DFT results

Q: What does r2SCAN-L give for Ti substituting for Zr in ZrPdAs in P31m (1 in 9)?
A: The density of electronic states g(E) within roughly 0.4 eV on either side of the Fermi level is 0.641 states/eV per atom.

Task: estimate the r²SCAN result for Mg substituting for Ti (14-fold site) in Ti3Ru in P4/mmm (1 in 24).
Answer: density of electronic states g(E) within roughly 0.4 eV on either side of the Fermi level 1.040 states/eV per atom

Q: What does TM give for tetragonal NbW₇ in #123?
A: The density of electronic states g(E) within roughly 0.4 eV on either side of the Fermi level is 0.399 states/eV per atom.

Q: What does HSE12s give for orthorhombic Hf₅Co₂Sb in #69?
A: The density of electronic states g(E) within roughly 0.4 eV on either side of the Fermi level is 0.732 states/eV per atom.

Task: estimate the r²SCAN result for trigonal Mn₆CN₂ in #162.
Answer: density of electronic states g(E) within roughly 0.4 eV on either side of the Fermi level 0.531 states/eV per atom, spin polarization near the Fermi level -12.74 % and largest atomic spin magnetic moment 2.528 μB

Q: What does GGA-PBEsol give for monoclinic Y₃Sc₂GaSe₆ in #8?
A: The density of electronic states g(E) within roughly 0.4 eV on either side of the Fermi level is 0.466 states/eV per atom, the Hill shear modulus is 42.00 GPa, the E_VRH is 105.3 GPa, the ω_max(Γ) of the simulation cell is 236.3 cm⁻¹, the alloy formation enthalpy from the R3m parent compounds YScSe₂ and YGaSe₂ is 9.459 meV per atom and the Voigt-Reuss-Hill Poisson ratio ν_VRH is 0.254.

Q: What does GGA-PBEsol give for neutral V_Rh in tetragonal Rh₄Pt in #87 (30-atom cell)?
A: The density of electronic states g(E) within roughly 0.4 eV on either side of the Fermi level is 1.424 states/eV per atom.

Task: estimate the GGA-PBEsol result for rhombohedral BaZn₂Al in #160.
Answer: density of electronic states g(E) within roughly 0.4 eV on either side of the Fermi level 0.652 states/eV per atom

Task: estimate the LDA result for rhombohedral B₆C in #166.
Answer: density of electronic states g(E) within roughly 0.4 eV on either side of the Fermi level 0.169 states/eV per atom

Q: What does OFR2 give for orthorhombic WMo₂CrC₄ in #44?
A: The density of electronic states g(E) within roughly 0.4 eV on either side of the Fermi level is 0.264 states/eV per atom.

Q: What does r²SCAN give for neutral V_Si in orthorhombic MgRhSi₂ in #63 (32-atom cell)?
A: The density of electronic states g(E) within roughly 0.4 eV on either side of the Fermi level is 0.273 states/eV per atom.

Q: What does r²SCAN give for neutral Oᵢ in monoclinic InGaNAs in #8 (32-atom cell)?
A: The density of electronic states g(E) within roughly 0.4 eV on either side of the Fermi level is 0.098 states/eV per atom.